SnGeSi [Cm, monoclinic] by GGA-PBEsol (remark: doubtful: it includes the strain energy of another functional's geometry) => E_f 0.08 eV/atom
gallium niobium selenide (GaNbSe₄) [P2/m, monoclinic] by r2SCAN+rVV10 => electronic density of states near the Fermi level (within about 0.2 eV) 0.291 states/eV per atom
HfSnSi2O8 [Immm] by PBE+U => electron band mass 0.31 m₀
cobalt nickel arsenide (CoNiAs₂) [P-3m1, trigonal] by vdW-DF2 (remark: without LO-TO splitting) => maximum zone-center phonon frequency (no LO-TO splitting) 244 cm^-1
niobium tungsten oxide (NbWO₄) [Cmmm, orthorhombic] by AM05 (remark: doubtful: the average over energy may be far from the value at the Fermi level itself, and can even change the other way) => electronic density of states near the Fermi level (within about 0.2 eV) 0.495 states/eV per atom
TiMoAl [P3m1] by GGA-PBEsol => theoretical band gap E_g 0.00 eV
SnSi₄C₅ [R3m, rhombohedral], -1% biaxial strain in the (10-10) plane by GFN1-xTB (tight binding) => theoretical E_g (direct) 2.344 eV
zinc cadmium bromide (Zn₃CdBr₈), sheet by HSE06 hybrid DFT => electron affinity χ 3.15 eV